Simulation summary

Calculations on ordered Hg₀.₅Zn₀.₅O (#166) with DFT-LDA yield a theoretical band gap of 0.73 eV.
With HSEsol+SOC, we obtain for the (11-20) surface of MgScAu2Si2 (P-6m2) (6.3 Å film) a theoretical band gap of 0.00 eV.
With HSE06 hybrid DFT, we obtain for a (112̄0)-oriented MoTaZr₂C₄ surface (#160) (thickness t = 8.0 Å) a theoretical band gap of 0.00 eV.
Calculations on Al₄Pt₂Rh (#166) with PBEsol+DMFT yield a theoretical band gap of 0.00 eV.
Calculations on a (010)-oriented Nb₂ScO₆ surface (#14) (thickness t = 9.5 Å) with HSE06 hybrid DFT yield a theoretical band gap of 1.19 eV.
With HSE06 hybrid DFT, we obtain for a (112̄0)-oriented Ba₂NH surface (#164) (thickness t = 9.6 Å) a theoretical band gap of 1.18 eV.
With DFT (PBEsol), we obtain for Cu₃CoYMg (#160) a theoretical band gap of 0.00 eV.
Calculations on the (0001) surface of FeRh4Si2 (R-3m) (6.6 Å film) with HSE06 hybrid DFT yield a theoretical band gap of 0.00 eV.
With HSE12, we obtain for a sheet of InGa5Se2S4 (Cm) (1 layer) a theoretical band gap of 3.32 eV.
Calculations on VWFe2 (P4/mmm) with r2SCAN meta-GGA yield a theoretical band gap of 0.00 eV.
Calculations on the (010) surface of BaIn2Ga (Amm2) (5.0 Å film) with HSEsol yield a theoretical band gap of 0.00 eV.
With HSE06 hybrid DFT, we obtain for ordered Ba₀.₇₅Ca₀.₂₅MgPH (#107) a theoretical band gap of 2.15 eV.
Calculations on a (010)-oriented ordered CdS₀.₅Te₀.₅ surface (#26) (thickness t = 15.0 Å) with HISS+SOC yield a theoretical band gap of 1.76 eV.
With HSE06 hybrid DFT, we obtain for a (010)-oriented TiRb₂Br₄I₂ surface (#12) (thickness t = 3.7 Å) a theoretical band gap of 2.51 eV.
With HSE06 hybrid DFT, we obtain for AgCuAu₂S₈ (#3) (remark: doubtful: two programs disagree under PBEsol) a theoretical band gap of 0.98 eV.
With HSE06 hybrid DFT, we obtain for a (110)-oriented CuGd₃O₆ surface (#2) (thickness t = 11.8 Å) (remark: doubtful: the cells may differ in a second way, such as a distortion that only some of them made, so their differences needn't come from the stated change) a theoretical band gap of 2.00 eV.
With rev-vdW-DF2, we obtain for PtNbS₂Te₂ (#1) (remark: doubtful: it relaxed to a cell whose proportions differ from the given one's by over 8%) a theoretical band gap of 0.00 eV.
With HSE06 hybrid DFT, we obtain for the (010) surface of Hf3NbCN2 (Imm2) (9.0 Å film) a theoretical band gap of 0.00 eV.
With DFT-LDA, we obtain for a (010)-oriented Zn₅Co₂La surface (#71) (thickness t = 3.6 Å) a theoretical band gap of 0.00 eV.
Calculations on CdTlFBr₂ (#11) with HSE06 hybrid DFT yield a theoretical band gap of 4.21 eV.
Calculations on NbVB2 (Pm) with PBEsol+DMFT yield a theoretical band gap of 0.00 eV.
With PBEsol+DMFT, we obtain for the (110) surface of VAlO3 (P21/m) (10.4 Å film) (remark: not the ground state) a theoretical band gap of 1.92 eV.
With HSEsol, we obtain for PdBaS₂ (#63) a theoretical band gap of 1.44 eV.
Calculations on RhMg₂Sr (#160) with HISS yield a theoretical band gap of 0.00 eV.
With HSE06 hybrid DFT, we obtain for the (11-20) surface of Pd2Cu7 (P-31m) (4.5 Å film) a theoretical band gap of 0.00 eV.
With HISS, we obtain for a (101)-oriented SnZr₂ surface (#140) (thickness t = 6.6 Å) a theoretical band gap of 0.00 eV.
Calculations on a (110)-oriented In₄MgCa₃ surface (#123) (thickness t = 5.3 Å) with HSE06 hybrid DFT yield a theoretical band gap of 0.00 eV.
Calculations on a (010)-oriented VAgK₂S₄ surface (#70) (thickness t = 6.4 Å) with HISS yield a theoretical band gap of 2.67 eV.
With r2SCAN+D3(BJ), we obtain for a freestanding sheet of ZrGeSeTe₃ (#36) (2-layer) a theoretical band gap of 0.94 eV.
Calculations on a sheet of ZrBrCl (R3m) (3 layers) with r2SCAN meta-GGA yield a theoretical band gap of 0.46 eV.
Calculations on a (101̄1)-oriented CrInO₃ surface (#148) (thickness t = 8.6 Å) with HISS yield a theoretical band gap of 2.16 eV.
Calculations on NiCoIr₂ (#119) with HSE06 hybrid DFT yield a theoretical band gap of 0.00 eV.